Task: estimate the transition-state theory on r²SCAN+rVV10 (no better than guessing on published processes) result for the initial uptake of tetrakis(tert-butoxo)hafnium after the inhibitor (dimethylamino)trimethylsilane (100 Pa; a layer with a one-molecule gap in each cell wherever it stays) on clean (111) surface of copper in comparison with amorphous HfO2 bearing 6.7 OH per square nanometer (precursor supplied at 10 Pa) (remark: this method missed its lab check on sticking probabilities; first steps on ideal surfaces, not a film's selectivity; one patch of a glass that a learned potential made; this approach missed its lab check on selectivity; uptake on HfO2 is rough).
Answer: log10 of the ratio of the uptake rate on Cu(111) to that on HfO2 at 150 °C 14.3 and log10 of the ratio of the uptake rate on Cu(111) to that on HfO2 at 250 °C 12.6